First-principles data

At the r2SCAN level, MgAlGe [P4/nmm] shows a ΔHf of -0.05 eV per atom.